First-principles data

According to PBEsol, a single Bi adatom at a close-packed step on vicinal Rh(100) has a dNN(Rh) at the step foot of 2.75 angstrom, a Bader atomic charge at the step foot of 0.48 e and a magnitude of the Hirshfeld spin moment at the step's foot of 0.00 μ_B.